Calculated properties

Pt4Bi3SbSe4 in Cm was studied in BEEF-vdW, where its alloy formation enthalpy from the Pmn21 parent compounds PtSbSe and PtBiSe equals -2.473 meV/atom.